Simulation summary

Compound; Symmetry; System; Method; Remark; Result
Sc-Ag-Ga compound Sc2AgGa3; Pmm2, orthorhombic; at 16 GPa; DFT (r2SCAN); -; density of states within about 0.2 eV of the Fermi level 0.484 states/eV per atom
TiVGe (titanium vanadium germanide); I4/mmm, tetragonal; +0.5% uniaxial strain along [100]; hybrid DFT (HSE06); -; "density of states within about 0.2 eV of the Fermi level 0.413 states/eV per atom; energy relative to the unstrained cell -0.041 meV/atom; uniaxial stress, positive in tension -0.097 GPa"
TiVCo2Sb2 (titanium vanadium cobalt antimonide); P-4m2, tetragonal; -; DFT-LDA; -; "density of states within about 0.2 eV of the Fermi level 0.853 states/eV per atom; spin polarisation near the Fermi level 83.11 %; largest spin moment on one atom 0.938 μB"
Mo-Fe-Rh compound MoFe2Rh; I4/mmm, tetragonal; -; DFT (r2SCAN); doubtful; "density of states within about 0.2 eV of the Fermi level 0.887 states/eV per atom; mean Fermi velocity 3.639 10⁵ m/s; spin polarisation near the Fermi level -46.78 %; shear modulus (Hill average) 63.79 GPa; Young's modulus (Hill average) 173.3 GPa; elastic constant C11 247.4 GPa"
Ti5Zn; P4/mmm; -; WC; -; density of states within about 0.2 eV of the Fermi level 1.463 states/eV per atom
InGaSbP; P4/nmm, tetragonal; -; HISS; doubtful; density of states within about 0.2 eV of the Fermi level 0.336 states/eV per atom
HfTi3Ga2N2 (hafnium titanium gallium nitride); P3m1, trigonal; -; optPBE-vdW; -; density of states within about 0.2 eV of the Fermi level 0.403 states/eV per atom
HfSeTe; P63mc, hexagonal; -; DFT-LDA; -; density of states within about 0.2 eV of the Fermi level 0.217 states/eV per atom
Sc-Cu-Al compound ScCu2Al3; P6/mmm, hexagonal; -; LDA (VWN); -; density of states within about 0.2 eV of the Fermi level 0.298 states/eV per atom
ZrTiPtSe6 (zirconium titanium platinum selenide); P3m1, trigonal; -; DFT (r2SCAN); -; density of states within about 0.2 eV of the Fermi level 0.151 states/eV per atom
Pt-Pd-Mg compound Pt2Pd2Mg; Immm, orthorhombic; on the lattice of Pt2Pd2Zn; r2SCAN-L; -; density of states within about 0.2 eV of the Fermi level 0.917 states/eV per atom
Hf2VSi2Ge; Cmmm; -; DFT (PBEsol); -; "density of states within about 0.2 eV of the Fermi level 0.734 states/eV per atom; shear modulus (Hill average) 40.70 GPa; Young's modulus (Hill average) 111.1 GPa; Poisson's ratio (Hill average) 0.365; longitudinal speed of sound in a polycrystal 4.525 km/s; transverse speed of sound in a polycrystal 2.084 km/s"
NbPdGe; P-62m; -; DFT (PBEsol); -; "density of states within about 0.2 eV of the Fermi level 0.836 states/eV per atom; shear modulus (Hill average) 86.67 GPa; Young's modulus (Hill average) 226.9 GPa; elastic constant C11 307.1 GPa; elastic constant C12 137.1 GPa; elastic constant C13 158.8 GPa"
WMoSiGe3; Cm, monoclinic; +0.5% uniaxial strain along [100]; BEEF-vdW; -; density of states within about 0.2 eV of the Fermi level 0.195 states/eV per atom
Ti-Mn-Fe compound Ti3Mn2Fe; P4/mmm, tetragonal; -; GAM; doubtful; "density of states within about 0.2 eV of the Fermi level 1.174 states/eV per atom; spin polarisation near the Fermi level -45.11 %; largest spin moment on one atom 2.490 μB"
W-Rh-Ni compound WRhNi4; F-43m, cubic; -; DFT (PBEsol); -; "density of states within about 0.2 eV of the Fermi level 1.037 states/eV per atom; shear modulus (Hill average) 135.3 GPa; Young's modulus (Hill average) 350.1 GPa; elastic constant C11 458.1 GPa; elastic constant C12 195.2 GPa; elastic constant C44 137.9 GPa"
Nb2AuC; R-3m; -; DFT (r2SCAN); -; "density of states within about 0.2 eV of the Fermi level 0.499 states/eV per atom; mean Fermi velocity 4.846 10⁵ m/s"
Hf-Nb-Mo compound HfNb2Mo3; Cmmm, orthorhombic; on the lattice of TiNb2Mo3; DFT (r2SCAN); -; density of states within about 0.2 eV of the Fermi level 0.913 states/eV per atom
Cu-Al compound CuAl; P6/mmm, hexagonal; -; r2SCAN+D3(BJ)-ATM; -; density of states within about 0.2 eV of the Fermi level 0.265 states/eV per atom
TiNiSb (titanium nickel antimonide); P63mc, hexagonal; -; hybrid DFT (HSE06); -; density of states within about 0.2 eV of the Fermi level 0.246 states/eV per atom
Mo-Cu-Rh compound Mo2CuRh; P4/mmm, tetragonal; on the lattice of Mo2IrRh; optB88-vdW; -; "density of states within about 0.2 eV of the Fermi level 1.059 states/eV per atom; mean Fermi velocity 3.427 10⁵ m/s"
Ni3Si2 (nickel silicide); R-3m, rhombohedral; -; r2SCAN+rVV10; -; density of states within about 0.2 eV of the Fermi level 0.524 states/eV per atom
Lu3TaN4; Cmmm; -; hybrid DFT (HSE06); -; density of states within about 0.2 eV of the Fermi level 0.170 states/eV per atom
TaP2 (tantalum phosphide); P6/mmm, hexagonal; -; DFT (r2SCAN); -; "density of states within about 0.2 eV of the Fermi level 0.600 states/eV per atom; mean Fermi velocity 6.903 10⁵ m/s"
SnPtS3Te; P3m1, trigonal; -; DFT-LDA; doubtful: it relaxed to a cell whose proportions differ from the given one's by over 8%; density of states within about 0.2 eV of the Fermi level 0.199 states/eV per atom
Y3SeS2; P-3m1, trigonal; -; r2SCAN+SOC; -; density of states within about 0.2 eV of the Fermi level 0.471 states/eV per atom
Cr3MnAl2; P4mm; -; r2SCAN+SOC; -; density of states within about 0.2 eV of the Fermi level 0.625 states/eV per atom
Lu3S2 (lutetium sulfide); R-3m, rhombohedral; -; DFT (PBEsol); -; "density of states within about 0.2 eV of the Fermi level 0.770 states/eV per atom; shear modulus (Hill average) 50.91 GPa; Young's modulus (Hill average) 127.5 GPa; elastic constant C11 153.9 GPa; elastic constant C12 36.59 GPa; elastic constant C13 61.86 GPa"
cubic perovskite BaNbO3; Pm-3m; -; DFT (PBEsol); -; "density of states within about 0.2 eV of the Fermi level 0.243 states/eV per atom; shear modulus (Hill average) 96.59 GPa; Young's modulus (Hill average) 247.3 GPa; elastic constant C11 352.3 GPa; elastic constant C12 105.2 GPa; elastic constant C44 81.87 GPa"
MnP-type NiSi; Pnma; +4.5% biaxial strain in the (001) plane, other dimensions held; LAK; -; "density of states within about 0.2 eV of the Fermi level 0.304 states/eV per atom; energy relative to the unstrained cell 55.45 meV/atom; mean in-plane stress, positive in tension 14.18 GPa"
GeNb3C3Sn; Pmm2, orthorhombic; +1.5% biaxial strain in the (001) plane, other dimensions held; r2SCAN+rVV10; -; "density of states within about 0.2 eV of the Fermi level 0.461 states/eV per atom; energy relative to the unstrained cell 6.618 meV/atom; mean in-plane stress, positive in tension 4.114 GPa"
Pd-Rh-In compound PdRhIn2; Fm-3m, cubic; -; hybrid DFT (HSE06); -; "density of states within about 0.2 eV of the Fermi level 0.400 states/eV per atom; mean Fermi velocity 8.729 10⁵ m/s"